DFT results

LuCu6O8 in Fm-3m, Ag substituting for Cu, 16.7% Ag by HSE -> average DOS within approximately ±0.4 eV of the Fermi level 0.305 states/eV per atom
Ga₄AlSb₅ in I-4, no. 82 by r²SCAN (remark: doubtful: it includes the strain energy of another functional's geometry) -> ΔHf -0.23 eV atom⁻¹
MgAs₃P in Pc, no. 7 by HSE -> volume 22.4 A^3/atom
TiWP₂ in P-3m1, no. 164, neutral interstitial Ti (Tiᵢ), supercell size: 36 atoms, reference: pure elements by r²SCAN -> defect formation enthalpy ΔHf 3.18 eV